First-principles data

* HfO2 [P42/nmc], Br on O's site: DFT-r2SCAN (remark: this charge state isn't settled) nearest-neighbor Br-O distance (charge state +7) 1.74 angstrom, off-centre displacement of the Br atom at charge +7 0.34 angstrom